Calculations on SiH3(NiPr2)(ads) on bare monoclinic-phase ZrO2(-111) (molecularly adsorbed at 0.75 per nm²) with r2SCAN+rVV10 yield a length of the shortest adsorbate-to-surface H-Zr bond of 2.07 angstrom, a length of the shortest adsorbate-to-surface Si-O bond of 1.71 angstrom, a maximum change in Si–H bond length upon adsorption of 0.157 angstrom, a maximum change in Si–N bond length upon adsorption of 0.045 angstrom and a maximum change in C–N bond length upon adsorption of 0.033 angstrom.